First-principles data

[PBEsol at r2SCAN's lattice] alpha-quartz silicon dioxide, pair made of a nitrogen-for-oxygen substitution and a carbon-for-silicon substitution, charge 0, C1 symmetry: average distance between the defect C atom and 3 neighboring O atoms = 1.404 Å, N–C bond length at the defect = 1.416 Å
[PBEsol at r2SCAN's lattice] α-aluminium oxide in R-3c, #167, pair made of a zirconium-for-aluminum substitution and a carbon-for-aluminum substitution, charge +2, C3 symmetry: average distance between the defect C atom and 3 neighboring O atoms = 1.302 Å